Computed values

Q: What does r2SCAN give for V12ZnGe3 in Pmmm?
A: The D(EF) is 1.01 per eV per atom.

Task: estimate the r²SCAN+rVV10 result for ZrAs2Se in P4mm.
Answer: D(EF) 0.16 per eV per atom

Q: What does r2SCAN give for Ti5PtSb3 in P63/mcm?
A: The D(EF) is 0.59 per eV per atom.

Q: What does r2SCAN give for PdCu4Al5 in P4/mmm?
A: The D(EF) is 0.21 per eV per atom.